VNbO4 (I-4m2), uniaxial strain ∥ [001]: -1.5% by DFT (PBE) -> density of states N(E) averaged over approximately EF ± 0.2 eV 0.562 states/eV per atom, spin polarisation in the vicinity of the Fermi level 89.93 %, maximum local spin moment 1.700 μ_B, ΔE vs. the undeformed cell 1.240 meV atom⁻¹, σ_uniaxial (tensile > 0) -1.421 GPa